First-principles data

[r2SCAN+rVV10] AuCuTe (C2/m): average Bader volume of Cu = 12.1 Å³, average Bader volume of Au = 21.0 Å³, average Bader volume of Te = 31.2 Å³
[r2SCAN+rVV10] Br2H6N2Pb (C2/m): lead electric field gradient (V_zz) = -12.0 ×10²¹ V/m², Pb-site field-gradient asymmetry parameter = 0.45, nitrogen electric field gradient (V_zz) = -6.51 ×10²¹ V/m², N-site field-gradient asymmetry parameter = 0.03, N quadrupolar coupling constant C_Q (absolute value) = 3.22 MHz, max. NQR freq. (N) = 2.44 MHz